{"compound": "orthorhombic AlNiLaMg", "space_group": "Cmc2₁, #36", "system": "(1 1 0)-oriented surface, 11.9 Å film", "method": "r2SCAN-L", "WF [eV]": 4.03}